First-principles data

| formula | space group | case | functional | remark | result |
|---|---|---|---|---|---|
| MgIn2Te4 | I-4, No. 82 | - | r2SCAN+rVV10 and r2SCAN | - | maximum longitudinal piezoelectric modulus e 0.17 C/m2; largest longitudinal piezoelectric modulus d 4.1 pC/N; highest piezoelectric d constant for shear deformation 7.9 pC/N; abs(dh) 0.0 pC/N; largest longitudinal piezoelectric voltage constant 44.8 mV m/N; maximum thickness-mode electromechanical coupling coefficient k_t² 0.6 % |
| Sr3Al3Ge2SbO14 | P321 | holes | r2SCAN + SOC | The holes are so heavy that they may hop rather than move in bands, which the calculation assumes | thermoelectric power (TEP) at 600 K with doping of 1e+18 per cubic centimetre 814 uV/K; thermoelectric power (TEP) at 600 K with doping of 1e+19 per cubic centimetre 616 uV/K; thermoelectric power (TEP) at 600 K with doping of 1e+20 per cubic centimetre 417 uV/K; thermoelectric power (TEP) at 600 K with doping of 1e+21 per cubic centimetre 221 uV/K |
| BaCaMgAsP | Cmc21, No. 36 | - | r2SCAN+rVV10 and r2SCAN | signs depend on the cell's orientation | piezoelectric matrix element e15 (stress-charge form) 0.06 C/m2; piezoelectric matrix element e24 (stress-charge form) 0.24 C/m2; piezoelectric matrix element e31 (stress-charge form) -0.13 C/m2; piezoelectric matrix element e32 (stress-charge form) 0.65 C/m2; piezoelectric matrix element e33 (stress-charge form) -0.74 C/m2 |
| ordered Mg0.5Cd0.5S | R-3m, No. 166 | at 300 K | r2SCAN meta-GGA | - | cubic anharmonic force as a percentage of the harmonic force at classical thermal displacements 23; four-phonon percentage of the total scattering rate of heat-carrying phonons 11; percentage of lattice thermal conductivity from wave-like tunnelling 13 |